Simulation summary

formula & system & functional & length of the new Si-F bond in the product (shorter of two) [Å] & length of the new Si-F bond in the product (longer of two) [Å] \\
\hline
H-terminated Si(100)-(2×1), one H per dimer atom & etch step (*Ge)(*Si)(*SiH)SiH + F2(g) → (*Ge)(*Si)SiHF + *SiHF (F2 breaking the Si-Si dimer bond; Ge in place of one of the site's Si neighbours), 1.18 nm² cell & r2SCAN+rVV10 & 1.60 & 1.60 \\